Computed values

With WC, we obtain for gamma-TiCu in P4/nmm a N(E) within ~0.2 eV of EF of 0.596 states/eV per atom and an avg. Fermi velocity vF of 3.838 10⁵ m/s. With PBEsol, we obtain for Fe1 O3 V1 in R3c, #161 (+1.5% biaxial strain parallel to (0001)) (remark: doubtful) a N(E) within ~0.2 eV of EF of 0.594 states/eV per atom, a spin polarisation in the vicinity of the Fermi level of -99.98 %, a maximum local spin moment of 3.619 μB, a strain energy per atom of 3.765 meV per atom and a direction-averaged in-plane stress σip (positive for tension) of 4.199 GPa. With r2SCAN, we obtain for ordered Cd1.5Zn1.5P2 in P-42m, #111 (remark: doubtful) a N(E) within ~0.2 eV of EF of 0.057 states/eV per atom. Calculations on CsCl-type HfPd with PBE (remark: doubtful: the cell isn't fully relaxed) yield a N(E) within ~0.2 eV of EF of 0.447 states/eV per atom and an avg. Fermi velocity vF of 5.262 10⁵ m/s.